{"compound": "LiScO₂", "space_group": "No. 166", "method": "DFT (PBEsol)", "remark": "without LO-TO splitting", "ω_max(Γ) [cm^-1]": 811}
{"compound": "CoNi₂Ga₃", "space_group": "No. 123", "method": "OFR2", "formation energy [eV/atom]": -0.3}